Computed values

## Li4MoCrO8 (Amm2), under uniaxial strain of -2.4% in the [010] direction
GGA-PBEsol results
hole effective mass m_h* harmonically averaged over directions: 1.763 m₀
E_strained − E_unstrained: 1.814 meV atom⁻¹
uniaxial tensile stress (negative in compression): -1.905 GPa

## In4AlP5 (Imm2), at 8 GPa
GLLB-SC results
hole effective mass m_h* harmonically averaged over directions: 0.271 m₀